DFT results

C1 N1 Ti1 Zr1 [R3m] by r2SCAN => ρ(300 K) 15.7 μΩ cm
Sc1 Se2 Tl1 [P6_3/mmc] by r2SCAN (remark: without LO-TO splitting) => highest-frequency Γ mode without LO–TO splitting 291 1/cm
Gd1 In1 Pd2 [Fm-3m], -1% (001) biaxial strain by PBEsol => lowest ω_opt(Γ) (< 0 if imaginary) 75.02 1/cm
Na2 P1 S4 Tl1 [I-42m] by PET-OMat-S (machine-learned potential) => elastic tensor component C44 9.31 GPa, Poisson's ratio from the Hill-averaged bulk and shear moduli 0.390, speed of sound (longitudinal, polycrystalline) 3.121 km s⁻¹, polycrystalline shear wave velocity 1.325 km s⁻¹, Debye temperature Θ_D from the average sound velocity 150.9 K
Cd1 Pb4 Se5 [R-3m] by B1WC => calculated minimum direct band gap 0.811 eV
Ta4SbC2As [P-6m2] by MACE-MPA-0 (machine-learned potential) => compression modulus 216 GPa
TaV2 Laves phase [Fd-3m], -1% [110] uniaxial strain by PBEsol => lowest ω_opt(Γ) (< 0 if imaginary) 155.3 1/cm
Ni3Sb [I4/mmm] by HSE06 => electronic density of states near the Fermi level (within about 0.2 eV) 0.478 states/eV per atom, average v_F 6.872 10⁵ m/s, G_VRH 42.83 GPa, Hill-averaged Young's modulus 119.4 GPa, elastic tensor component C11 252.7 GPa, elastic tensor component C12 120.9 GPa
Al2 As1 In4 P1 Sb4 [C2], P = 1 GPa by r2SCAN => atomic volume 29.7 Å3/atom
HfTiN2S [I4mm], -0.5% biaxial strain in the (001) plane by LDA => atomic volume 17.5 Å3/atom
InAlO3 [R3m] by r2SCAN => unit-cell parameter a 3.243 Å, unit cell dimension c 17.94 Å, crystal density 5.787 g/cm³, mean nearest-neighbour distance 1.936 Å, d_min(Al–first shell) 1.872 Å, maximum distance from Al to its first-shell neighbors 1.890 Å
ZrTe2 [R-3m], +1.2% uniaxial strain along [11-20] by HSE06+D3(BJ) => lowest ω_opt(Γ) (< 0 if imaginary) 105.0 1/cm
Ir5 Ta1 [C2/m] by MACE-MPA-0 (machine-learned potential) (remark: without LO-TO splitting) => highest-frequency Γ mode without LO–TO splitting 152 1/cm
H1 Mg1 P1 Ra1 [P3m1] by PBEsol => ε_s 15.1
MgLiVO4 [Cmcm] by LDA (remark: doubtful: it includes the strain energy of another functional's geometry) => ΔE_f -2.83 eV/atom
Cd2 Mg1 Se4 Zn1 [P3m1] by PBEsol => harmonic mean of the directional hole effective masses 0.279 m₀, G_VRH 16.57 GPa, Hill-averaged Young's modulus 44.98 GPa, elastic tensor component C11 74.78 GPa, elastic tensor component C12 43.03 GPa
VCrB2 [Amm2], at 2.5 GPa by optB86b-vdW => atomic volume 8.6 Å3/atom
Al1 B2 N3 [Cmc2_1], P = 12 GPa by G0W0+BSE => E_b (lowest direct exciton) 0.503 eV, refractive index n at 589 nm with electron-hole interaction 2.135
geikielite (magnesium titanium trioxide), +3% (11-20) biaxial strain by r2SCAN => lowest ω_opt(Γ) (< 0 if imaginary) 205.5 1/cm, average high-frequency dielectric constant 4.355, zero-frequency electronic refractive index (directional average) 2.087; vs experiment: unstrained MgTiO3 (geikielite (hexagonal), R-3): refractive index 2.19 (mean index)
Cr1 Ta4 W1 [P4/mmm] by LDA => calculated band gap 0.00 eV
BaAu2O2 [I41/amd] by PBEsol => atomic volume 18.5 Å3/atom
Ru3 Ta2 Zr1 [P4/mmm] by r2SCAN => electronic density of states near the Fermi level (within about 0.2 eV) 0.764 states/eV per atom, Drude ħω_p (rms average over x, y and z) 4.395 eV, Drude plasma frequency for light polarized in the basal plane 4.402 eV, unscreened plasma frequency along c 4.382 eV, mean ρ_0 × λ over crystal directions 10.52 10⁻¹⁶ Ω m², basal-plane ρλ 11.33 10⁻¹⁶ Ω m²
Cs6OTe2 [Fm-3m] by DD-RSH-CAM => calculated minimum direct band gap 2.926 eV
Hf3 Si4 V1 [Pmmm] by MN15-L => electronic density of states near the Fermi level (within about 0.2 eV) 0.492 states/eV per atom